Q: What does rev-vdW-DF2 on r2SCAN+rVV10 geometries give for one O atom on free-standing graphene with a divacancy whose 4 rim atoms each carry one H (remark: barely checked against measurements; a lower state that displaces an atom of the sheet isn't counted)?
A: The energy released on binding the free atom at its most stable site is 2.95 eV, the deepest-site energy referenced to half the gas-phase O2 energy, negative if favorable is 0.11 eV and the energy of the most stable site referenced to the pristine-sheet adatom is -0.77 eV.

Task: estimate the RPBE on r2SCAN geometries result for vacancy-assisted Nb migration in Al3Ru2 (I4/mmm) (on Al's site, paired with a vacancy of Al) (remark: not checked against measurements; a lower, disordered structure isn't counted).
Answer: solute–vacancy binding enthalpy at 0 K (positive when the pair is bound) 0.06 eV

Task: estimate the r2SCAN+rVV10//rev-vdW-DF2 result for AlH(CH3)Cl adsorbed on the Al/Cu-terminated (001) surface of η2-CuAl, indexed with b < c < a (remark: the same calculation in rev-vdW-DF2 missed its lab check).
Answer: Ead (negative = bound) -2.27 eV and reaction energy to form it from solid aluminum and gaseous CH4, HCl and H2 -2.22 eV

Task: estimate the G0W0@ωB97X-D3(BJ)//ωB97X-D3(BJ) result for gaseous Co(CO)2(NO)(PH3) (name: dicarbonyl(nitrosyl)(phosphine)cobalt) (remark: not checked against measurements; spin-contaminated).
Answer: electron binding energy of occupied level 7, numbered downward from the highest with degenerate levels taken together 11.9 eV, electron binding energy of occupied level 8, numbered downward from the highest with degenerate levels taken together 12.2 eV, electron binding energy of occupied level 9, numbered downward from the highest with degenerate levels taken together 14.5 eV, electron binding energy of occupied level 10, numbered downward from the highest with degenerate levels taken together 14.6 eV, electron binding energy of occupied level 11, numbered downward from the highest with degenerate levels taken together 14.7 eV and electron binding energy of occupied level 12, numbered downward from the highest with degenerate levels taken together 14.8 eV

Task: estimate the transition-state theory on PBEsol result for a single Ir adatom at a B step (with a triangular microfacet), with Ni in every second site of its edge, of Ir(111) (remark: the same calculation in r2SCAN+rVV10 missed its lab check on barriers; the adatom is metastable, as it's lower once it enters or rearranges the surface; the added element's arrangement is assumed; the prefactor is assumed, and may be tenfold off).
Answer: exchange rate per path for step descent at 25 °C 1200 s⁻¹, exchange rate per path for step descent at 100 °C 88000 s⁻¹, exchange rate per path for step descent at 250 °C 1.2e+07 s⁻¹ and exchange rate per path for step descent at 400 °C 1.9e+08 s⁻¹

Q: What does r2SCAN+rVV10 give for a free-standing (100) film of 6 cation layers cut from antipolar orthorhombic (Pbca) HfO2 (indexed on a 10.0 × 5.2 × 5.0 Å cell, at -3% biaxial strain, bare) (remark: not checked against measurements; it may have no barrier to the lower form; only metastable)?
A: The average bond length of 2-fold coordinated O at the surface with the higher vacuum level is 2.00 Å, the average Bader charge of O bonded to 2 cations at the surface with the higher vacuum level is -1.27 e, the average bond length of 3-fold coordinated O at the surface with the higher vacuum level is 2.09 Å and the average Bader charge of O bonded to 3 cations at the surface with the higher vacuum level is -1.31 e.

Task: estimate the r2SCAN with half a core hole result for an O atom (neighbours Ga at 1.79 Å (which has 4 O), Ga at 1.80 Å (4 O)) in amorphous In-Ga-Zn oxide (In:Ga:Zn = 1:1:2) (defect-free, quenched sample 7, 1 eV broadening, energy scale calibrated to ZnO's measured peak) (remark: such values missed their lab check; a learned potential made the glass).
Answer: onset energy of the oxygen K-edge NEXAFS spectrum at the 0.25 Mb level 531.96 eV, center of gravity of the O K-edge absorption from 528 to 548 eV 538.68 eV, E_peak (O K-edge XAS, peak 1 of 2) 535.1 eV and O K-edge XAS peak position (peak 2 of 2) 539.4 eV

Task: estimate the rev-vdW-DF2 result for the reaction SiH2Cl2* → SiH2Cl* + Cl* on Si-terminated Mo3Si(110) precovered with 3.7 N(CH3)2 per nm² (1.35 nm² cell) (remark: not checked against measurements; the layer rearranges into a higher form than its reference, and a lower one may exist; the search may have missed a lower arrangement of the layer).
Answer: ΔE_rxn (species adsorbed separately) 0.00 eV

Task: estimate the rev-vdW-DF2//r2SCAN+rVV10 result for the etch step *OH + *OH → *O + H2O(g) (H2O forming from OH and a neighbouring OH; once the site has reacted with 2 HF) on bixbyite-structured In2O3 (111) surface without adsorbates (1.78 nm² cell) (remark: not checked against measurements; a better way to the gas may need less; the product is barely a minimum).
Answer: energy required to desorb the volatile reaction product 1.15 eV

Task: estimate the PBE0-D3(BJ)/SMD//B3LYP-D4 result for the aqueous cleavage of the Zr-O bond of Zr(OH)2F-OZr(OH)3 (a cluster model of ZrO2) by F⁻ (3 further explicit waters, etchant at 1 mol/L, a path on which the metal first binds the new group) (remark: this method missed its lab check; includes the metal's uptake of water; the metal may hold too few waters; forms with a further bridge, which can be much lower, were left out).
Answer: Gibbs energy of activation Δ‡G for TS1 measured from the isolated reactants (formation of the Zr-F bond, 25 °C) -22.9 kJ mol⁻¹

Task: estimate the HISS result for an interstitial O2 molecule in a-InGaZnO of composition In:Ga:Zn = 1:4:1 (mean over sites beside voids) (remark: a learned potential made the glass; not checked against measurements; it may sooner change its charge at most sites; a lower hop is often missed; one hop doesn't show how mobile it is).
Answer: smallest site-to-site hopping barrier of O2 (one hop, charge 0) 2.32 eV

Q: What does PBEsol give for As diffusion along the Σ5 (310)[001] symmetric tilt grain boundary in fcc Rh (remark: the same calculation in r2SCAN missed its lab check; may depend on the cell's width)?
A: The Q along [001] (formation + migration) is 1.80 eV, the Q along [1-30] (formation + migration) is 2.10 eV, the change in diffusion activation energy from bulk to boundary (direction of lowest activation energy) is -1.32 eV and the minimum Qgb plus segregation energy, relative to lattice diffusion is -2.38 eV.

Task: estimate the r2SCAN+rVV10 result for a bilayer of GaSe-type GaInS2 (S-Ga-In-S from the bottom) on PtSe2 sliding from AbC AbbA to AbC BccB stacking (sites lettered from the bottom, anions in capitals, strained to a common lattice) (remark: not checked against measurements).
Answer: interlayer binding energy (in AbC AbbA stacking) 16.45 meV/Å², E_barrier for interlayer sliding out of AbC AbbA stacking 18.07 meV per unit cell, sliding energy barrier per unit area out of AbC AbbA stacking 1.526 meV/Å^2 and interlayer sliding barrier for sliding away from AbC BccB stacking 15.82 meV per unit cell

Task: estimate the PBE0-D3(BJ) result for the gas-phase reaction ZrCl3(OiPr) → ZrCl3(OH) + propene (remark: not checked against measurements).
Answer: molar entropy of activation for one step at 298 K and 1 bar 8 J/(mol K)

Task: estimate the ωB97M-V/SMD//B3LYP-D4 result for the second intermediate in the aqueous oxidation of the Si-Ge bond of Si(OH)3-Ge(SiH3)3 (a cluster model of SiGe) by HO2⁻ (3 further explicit waters, etchant at 1 mol/L, multistep oxidation; at this point: with the bond broken and a new group on the center).
Answer: intrinsic atomic orbital (IAO) charge on the Si center 1.95 e and IAO charge q(Ge) of the leaving atom -0.59 e

Q: What does transition-state theory on RPBE with PBEsol's prefactor give for a single Co atom adsorbed on a pseudomorphic Ru bilayer on Cu(111) (remark: not checked against measurements; the adatom is partly embedded, or the surface buckles under it; probably depends on the cell's size; the added element's arrangement is assumed)?
A: The per-path rate constant for hopping in the lowest-barrier direction at 25 °C is 0.0097 s⁻¹, the per-path rate constant for hopping in the lowest-barrier direction at 100 °C is 8.0 s⁻¹, the per-path rate constant for hopping in the lowest-barrier direction at 250 °C is 17000 s⁻¹ and the per-path rate constant for hopping in the lowest-barrier direction at 400 °C is 1.2e+06 s⁻¹.

Q: What does HSE06 on r2SCAN+rVV10 geometries give for an antiparallel bilayer of H-WTe2 in AbA BaB stacking (sites lettered from the bottom, anions in capitals) (remark: not checked against measurements)?
A: The theoretical band-gap energy is 1.4 eV.

Task: estimate the PBEsol at r2SCAN's lattice result for Al on Zn's site next to a vacancy of Zn in wurtzite ZnO (P63mc) (charge -1, C1 symmetry, local vibrational mode: the highest of 7 found about its light atoms, mainly a stretch of O-Al) (remark: its lab check passed, but had no case like this; the defect has a further local mode, which wasn't calculated).
Answer: harmonic frequency 780 cm⁻¹

Task: estimate the rev-vdW-DF2 result for adsorbed NH2NH on Mo(321) with preadsorbed CO at 9.0 per nm² (1.11 nm² cell) (remark: this method missed its lab check on clean surfaces; the layer rearranges into a higher form than its reference, and a lower one may exist; the layer has a lower arrangement that the search missed; the search may have missed a lower arrangement of the layer).
Answer: formation energy referenced to gas-phase NH3 and H2 -0.38 eV and change in adsorption energy relative to the clean surface (positive = weaker binding) -0.04 eV

Task: estimate the LAK with a full core hole on r2SCAN geometries result for an O atom (neighbours Ga at 1.84 Å (which has 4 O), In at 2.17 Å (6 O), In at 2.19 Å (6 O)) in a-In–Ga–Zn–O with cation ratio In:Ga:Zn = 3:1:1 (defect-free, quenched sample 8, 1 eV broadening, energy scale calibrated to ZnO's measured peak) (remark: such values missed their lab check; a learned potential made the glass).
Answer: onset energy of the oxygen K-edge NEXAFS spectrum at the 0.25 Mb level 532.18 eV, center of gravity of the O K-edge absorption from 528 to 548 eV 537.96 eV, E_peak (O K-edge XAS, peak 1 of 2) 534.1 eV and O K-edge XAS peak position (peak 2 of 2) 536.9 eV

Q: What does harmonic transition-state theory on r2SCAN+rVV10//rev-vdW-DF2 give for the reaction cyclo[CCHCHCHCHCH]* → CHCHCHCHCHC* on Al/Ru-terminated RuAl(110) (remark: the same calculation in rev-vdW-DF2 missed its lab check on barriers; the slab's lower magnetic state isn't used)?
A: The log10 of the forward rate constant in s⁻¹ at 200 °C is 8.6, the log10 of the forward rate constant in s⁻¹ at 300 °C is 9.4, the log10 of the forward rate constant in s⁻¹ at 400 °C is 10.0 and the 300 °C reverse rate constant, log10(k/s⁻¹) is 6.9.

Q: What does HSE06 on r2SCAN geometries give for an O atom (bonded to 3 In and 1 Zn; 3.29 Å from the defect) at interstitial H (charge +1; as a hydroxyl; nearest metals Zn at 2.5 Å, Zn at 2.6 Å, Zn at 2.6 Å, Zn at 2.7 Å and Zn at 2.9 Å) in a-In-Zn-O (cation ratio In:Zn = 1:2) (remark: such values missed their lab check; a learned potential made the glass)?
A: The nuclear quadrupole coupling constant C_Q of ¹⁷O is 2.10 MHz.

Task: estimate the PBEsol on HSE06 geometries result for As on Ge's site next to a vacancy of Ge in diamond-cubic Ge (Fd-3m) (at the measured lattice, charge -2, spin 1/2, about Cs symmetry, nucleus: Ge with 4 Ge at 2.46 to 2.53 Å, 2.53 Å from the atom with the most spin, mean of 2 alike) (remark: probably depends on the cell's size; sensitive to the k-mesh; the isotropic part lacks core polarization).
Answer: isotropic hyperfine coupling A_iso of the ⁷³Ge nucleus -19.6 MHz and anisotropic ⁷³Ge hyperfine coupling constant b (A∥ = a + 2b) -2.60 MHz

Task: estimate the HSE06+D3(BJ)//r2SCAN+rVV10 result for monolayer 1T-PtS2 (remark: a thin slab's edges, which may be those of its other face).
Answer: valence band maximum relative to the vacuum level -7.04 eV and conduction band minimum relative to the vacuum level -4.33 eV

Q: What does ωB97M-V/C-PCM//B3LYP-D4 give for the aqueous cleavage of the Si-O bond of Si(NH2)3-OSiH3 (a cluster model of silicon oxynitride) by HO2⁻ (keeping its O-O bond) (3 further explicit waters, etchant at 1 mol/L, associative path) (remark: this method missed its lab check)?
A: The Gibbs free energy of the reactant complex relative to the separated reactants at 25 °C is 24.7 kJ mol⁻¹, the ΔG‡(TS1) vs. separated reactants (Si–O formation + H transfer, 25 °C) is 64.1 kJ mol⁻¹, the free-energy difference at 25 °C (first intermediate, an adduct, minus separated reactants) is 20.4 kJ mol⁻¹, the G_rel of the 2nd TS (H transfer, 25 °C, reference: reactants at infinite separation) is 26.7 kJ mol⁻¹, the G(INT2, adduct) − G(separated reactants) at 25 °C is -7.5 kJ mol⁻¹ and the G(TS3, Si-O forming) − G(separated reactants) at 25 °C is 55.5 kJ mol⁻¹.

Q: What does r2SCAN with semicore states give for a Ga atom (bonded to 4 O at 1.82 to 1.91 Å) in a-In-Ga-O (cation ratio In:Ga = 1:5) (defect-free, quenched sample 4) (remark: such values missed their lab check; a learned potential made the glass; the sign means little, as η is near 1)?
A: The ⁷¹Ga NMR quadrupolar coupling parameter C_Q is 24.7 MHz.

Task: estimate the LAK on r2SCAN geometries result for an O atom (neighbours Ga at 1.85 Å (which has 4 O), Ga at 1.86 Å (4 O), Zn at 2.03 Å (4 O); 3.43 Å from the defect) at an O vacancy (charge 0; the missing O was bonded to 1 In, 1 Ga and 1 Zn; nearest metals In at 1.3 Å, Ga at 1.7 Å, Zn at 3.2 Å, In at 3.4 Å and Zn at 3.5 Å) in a-In–Ga–Zn–O with cation ratio In:Ga:Zn = 1:2:1 (remark: such values missed their lab check; a learned potential made the glass; includes a lasting rearrangement of the glass).
Answer: nuclear quadrupole coupling constant C_Q of ¹⁷O 5.04 MHz and η (EFG) 0.51

Q: What does LAK on r2SCAN geometries give for P-site-doped GaP (F-43m) with 3.9×10²⁰ Te atoms per cm³ (1.56% of that sublattice) (periodic array of neutral dopants, at the undoped r2SCAN lattice, no spin-orbit coupling) (remark: not checked against measurements; the sampled k-points may miss some valleys)?
A: The height of the Fermi level above the conduction band bottom in the undoped crystal with the same free-electron density and a uniform neutralising background is 0.138 eV.

Q: What does r2SCAN+rVV10 give for the etch step (*Si)2(*SiI)SiI + H2O(g) → (*Si)2SiI(OH) + *SiHI (H2O breaking the Si-Si dimer bond) on dimerized Si(100)-(2×1) with one terminal Si-I bond per dimer atom (1.18 nm² cell) (remark: this method missed its lab check on barriers; a higher saddle may lie on the way; a lower path may exist; includes the strain of a crowded layer)?
A: The activation energy Ea with respect to the adsorbed reactant state is 2.34 eV, the ΔE‡ measured from the separated reactants is 2.15 eV and the reverse barrier is 1.48 eV.

Task: estimate the r2SCAN with HSE06 band edges result for Ni substituting for Al in luzonite Ga0.75Al0.25As (an ordered alloy) (remark: a charge may not be stable; this method missed its lab check).
Answer: minimum stable charge q_min -2 e

Task: estimate the DD-r2SCAN result for a pair made of Al substituting for La and Zr substituting for La in A-La2O3 (in its lowest form at each charge) (remark: not checked against measurements).
Answer: lowest principal value of the defect elastic dipole, q = +1, Fermi energy at the valence-band maximum (expansion positive) -23.9 eV, median eigenvalue of Pij for q = +1 and EF = Ev (positive = lattice expansion) -18.8 eV and largest eigenvalue of the defect force-dipole tensor at charge +1, with the Fermi level at the valence band edge (positive when the defect expands the lattice) 0.3 eV

Task: estimate the PBEsol + Landauer transport result for W on the Si site at the (011) twin boundary in MnP-type NiSi (1.51 solute atoms per nm²) (remark: the same calculation in r2SCAN missed its lab check on pure metals' clean boundaries; the solute changed the boundary's structure; may not be converged).
Answer: RA_doped − RA_clean 0.21 fΩ m², RA product 1.99 fΩ m², R̄ 53.2 % and Landauer–Büttiker conductance per unit area 0.2671 ×10¹⁵ S/m²